Simulation summary

## La3CAs (Cmcm, orthorhombic)
r²SCAN+rVV10 results
occupation n_5d per La atom: 2.1
occupation n_4f per La atom: 0.2
occupied La 4f band center relative to the Fermi level: -1.59 eV
occupation n_2p per C atom: 3.1
occupied C 2p band center relative to the Fermi level: -1.65 eV
occupation n_4s per As atom: 1.5

## Y2PdSn (P2_1/m, monoclinic)
DFT (r2SCAN) results
hyperbolic bandwidth: 0.00 eV
average interband ε₂ between 800 and 2500 nm: 30

## Ca2CoNi2 (Immm, orthorhombic)
DFT (r2SCAN) results
formation enthalpy: 0.0 eV/atom

## CrGeVO6 (P4_2nm, tetragonal)
r²SCAN+U results
shear modulus G: 114 GPa
E-modulus: 294 GPa
Poisson coefficient: 0.29
mass per unit volume: 5.19 g/cm^3
bulk modulus: 227 GPa
elastic anisotropy (universal index): 1.7

## CaZrZn2 (P4/mmm)
DFT (r2SCAN) results
average atomic basin volume of calcium from Bader analysis: 14.9 Å³
average atomic basin volume of zirconium from Bader analysis: 17.4 Å³
average atomic basin volume of zinc from Bader analysis: 25.6 Å³

## RbAcTe4 (P4/nbm)
r²SCAN+rVV10 results
occupied Te 5s band centre relative to the VBM: -10.95 eV
occupation n_5p per Te atom: 4.4
occupied Te 5p band centre relative to the VBM: -2.48 eV

## C12H32CaO19 (C2, monoclinic)
r²SCAN+rVV10 results
V/N: 8 Å³ per atom

## La6Sb2PSe3 (C2/m, monoclinic)
r²SCAN+rVV10 results
unscreened Drude ħω_p: 3.09 eV
smallest principal value of unscreened ħω_p: 2.72 eV
lowest-energy plasmon: 1.37 eV
energy width of the transparent range above the plasmon: 0.31 eV
solar absorptance αs (opaque): 61 %
daylight transmission at 10 nm thickness: 55 %